DFT results

Formula, System, Theory, Remark, Result
CH₃NH₂ on the (111) surface of nickel, -, rev-vdW-DF2, -, nearest surface Ni distance from adsorbate N 2.02 angstrom; C–H bond distance in the adsorbate 1.10 angstrom; C–N bond distance in the adsorbate 1.48 angstrom; N–H bond distance in the adsorbate 1.03 angstrom
"adsorbed SiClN(C(CH₃)(NCH₃))(CH₃) on δ-Ni₂Si(100) (Ni termination, lattice parameters b < a < c)", -, rev-vdW-DF2, -, nearest surface Ni distance from adsorbate N 1.96 angstrom; nearest surface Ni distance from adsorbate Si 2.20 angstrom; shortest bond between an Si atom of the adsorbate and an Si atom of the surface 2.75 angstrom; longest C-N bond length in the adsorbate 1.46 angstrom; d(C–C) in the adsorbate 1.50 angstrom; N–Si bond distance in the adsorbate 1.81 angstrom
"N₂ adsorbed on the clean NiSi(010) surface, indexed in the Pnma setting with b shortest", associative (non-dissociative) adsorption at 0.89 nm⁻², vdW-DF2, "the thin slab distorts; the surface is metastable, as it has a lower form", minimum N-Ni distance between adsorbate N and surface Ni 1.98 angstrom
benzotriazole adsorbed on bare NiAl(110), associative (non-dissociative) adsorption at 1.08 nm⁻², vdW-DF2, -, minimum N-Ni distance between adsorbate N and surface Ni 2.00 angstrom